normal spinel Mg2SnO4 (Fd-3m) by r2SCAN + SOC → valence-band spin-orbit splitting Δ_SO 0.026 eV, VB spin splitting 0.00 meV, valence-band spin-splitting strength α_v 0.00 eV Å, spin splitting Δ_CB 0.00 meV, linear spin-splitting coefficient of the conduction band 0.00 eV Å
RbCuCdF6 (Imma) by r²SCAN → nearest-neighbour bond length d(Cu–F) 1.87 Å, nearest-neighbour bond length d(Cd–F) 2.16 Å, nearest-neighbour bond length d(Rb–F) 2.93 Å
rhombohedral Pd1 Pt4 Te8 (R-3m) by r2SCAN+rVV10 → V/N 26.1 Å^3/atom
triclinic C14H22Cl4N2NiO10 (P-1) by r2SCAN+rVV10 → C 2p electron count per atom (filled states) 2.5, C 2p-band center vs. VBM (occupied states) -5.69 eV, O 2p electron count per atom (filled states) 4.8, O 2p-band center vs. VBM (occupied states) -4.11 eV, Cl 3p electron count per atom (filled states) 5.0, Cl 3p-band center vs. VBM (occupied states) -3.74 eV
AgBiSn2Te4 (P2/m) by r2SCAN+rVV10 → product of resistivity and electron mean free path along the least favourable axis 130 ×10⁻¹⁶ Ω m²
rhombohedral Ga2 In1 Mg4 (R-3m) by r²SCAN → Ga 4p electron count per atom (filled states) 3.4, centre of gravity of the occupied Ga 4p states with respect to the Fermi energy -2.39 eV
CaCuIn (Pnma) by r²SCAN → formation energy -0.37 eV per atom
Zr4PdZn (I422) by r²SCAN → DOS at E_F 0.97 per eV per atom
monoclinic Ag1 Ni1 S4 (P2/c) by r²SCAN → interband ε_2 averaged over 800–2500 nm 7.4
monoclinic C1 Li3 Ni1 O7 P1 (P21/m) by r2SCAN+U → electric field gradient V_zz at Ni -4.39 ×10²¹ V/m², EFG asymmetry (Ni) 0.73, Ni quadrupolar coupling magnitude 17.2 MHz, highest nuclear quadrupole resonance frequency of nickel 9.32 MHz, electric field gradient V_zz at C 3.08 ×10²¹ V/m², EFG asymmetry (C) 0.04
cubic Ir1 Pt1 Sc1 Zn1 (F-43m) by r²SCAN → reflectivity at 450 nm 45 %, reflectivity at 550 nm 54 %, reflectivity at 633 nm 60 %, reflectivity at 650 nm 62 %
monoclinic F5 Fe1 Zn1 (P21/c) by r2SCAN+U → nearest-neighbour bond length d(Fe–F) 1.89 Å, nearest-neighbour bond length d(Zn–F) 1.92 Å
tetragonal Cu1 Ni1 Sn4 (P4/mmm) by r²SCAN → unscreened Drude plasma frequency ħω_p 6.43 eV, minimum principal-axis bare plasma energy ħω_p,min 6.23 eV, energy of the lowest plasmon mode 14.13 eV, −ε_1/ε_2 at 633 nm 0.68, opaque-surface solar absorptance α_sol 28 %, T_lum (film thickness 10 nm) 17 %
Ni14IrPt (Amm2) by r²SCAN → magnetic moment 0.69 μB per atom
hexagonal Pt2 Sn2 Zn3 (P63/mmc) by r²SCAN → Drude plasma energy ħΩ_p 5.67 eV, √⟨v_F²⟩ 9.41 ×10⁵ m/s, interconnect figure of merit ρλ 14.7 ×10⁻¹⁶ Ω m², ω_p,min 4.34 eV, maximum plasma frequency 6.22 eV, ρλ product along the best axis 12.3 ×10⁻¹⁶ Ω m²
orthorhombic Al1 H1 Se1 (Pnnm) by r2SCAN+rVV10 shifted to the HSE06 gap → photon energy hν at the 1 per micron onset of direct absorption 4.62 eV, theoretical absorption edge offset above E_g 0.56 eV, photon energy hν at the 10 per micron onset of direct absorption 4.87 eV, absorption coefficient at 589 nm from direct transitions 0.00 per μm, ideal PCE at 0.5 μm absorber thickness (direct transitions only) 0.0 %
TiRhIrGe (I-4m2) by r²SCAN → Drude plasma energy ħΩ_p 2.58 eV, √⟨v_F²⟩ 4.59 ×10⁵ m/s, interconnect figure of merit ρλ 39.7 ×10⁻¹⁶ Ω m², ω_p,min 1.80 eV, maximum plasma frequency 3.68 eV, ρλ product along the best axis 21.0 ×10⁻¹⁶ Ω m²
cubic Ga16 Ir7 Ti6 (Fm-3m) by r²SCAN → imaginary dielectric function ε_2 (interband only) at 3 eV 9.9, imaginary dielectric function ε_2 (interband only) at 5 eV 8.9
monoclinic Hg1 In2 Te2 (P21/m) by r2SCAN+rVV10 (remark: elastically unstable) → elastic constant C44 -1.7 GPa, elastic constant C55 5.9 GPa, elastic constant C66 7.5 GPa, elastic constant C15 -0.7 GPa, elastic constant C25 0.1 GPa, elastic constant C35 -5.4 GPa
triclinic Co1 Fe2 O24 P6 V3 (P1) by r2SCAN+U shifted to the HSE06 gap → n_∞ 2.00, high-frequency dielectric constant 4.01, index of refraction n for 589 nm light 2.16, Δn (long-wavelength limit) 0.035, double refraction for 589 nm light 0.187, photon energy hν at the 1 per micron onset of direct absorption 1.31 eV
rhombohedral B6 Cd1 Hf1 O18 Sr6 (R-3) by r²SCAN → band gap pressure coefficient 97.4 meV/GPa, theoretical hydrostatic deformation potential of the gap (dE_g/dlnV) -7.49 eV, theoretical direct band gap deformation potential ∂E_g,dir/∂ln V -8.30 eV, modulus of hydrostatic compression 76.8 GPa
monoclinic Cd1 O4 Pb1 Sr1 (P2/m) by r²SCAN → energy above the hull (EAH) 23 meV atom⁻¹, cohesive energy per atom 4.15 eV per atom, ρ 7.71 g/cm³, E_form (SOC) -1.681 eV per atom
tetragonal Ag1 Ba2 Ir3 Sn4 (P-4m2) by r²SCAN → mean atoms-in-molecules (AIM) basin volume for Ba 25.2 Å^3, mean atoms-in-molecules (AIM) basin volume for Ir 27.4 Å^3, mean atoms-in-molecules (AIM) basin volume for Ag 21.4 Å^3, mean atoms-in-molecules (AIM) basin volume for Sn 21.7 Å^3
TlUF6 (Fm-3m) by r2SCAN+U → magnetic moment 0.12 μB per atom